We ran r²SCAN on Cd substituting for Ge (CdGe) in Ge₂N₂O (space group Cm) (substituted fraction x = 1/12) and found that its ΔE_sub is 5.56 eV.
When Ge substituting for Hg (GeHg) in Cu₂HgSnTe₄ (space group I-42m) (substituted fraction x = 1/4) is calculated with MS1 (remark: doubtful: it includes the strain energy of another functional's geometry), the ΔE_sub is 0.98 eV.
When P substituting for As (PAs) (9-fold site) in CaPd₆As₄ (space group P-6m2) (substituted fraction x = 1/12) is calculated with HSE (remark: doubtful: it includes the strain energy of another functional's geometry), the ΔE_sub is -0.06 eV.
We ran SevenNet-l3i5 (machine-learned potential) on Re substituting for Cu in BaCu2O2 (space group I41/amd) (1 in 12) and found that its ΔE_sub is 2.72 eV.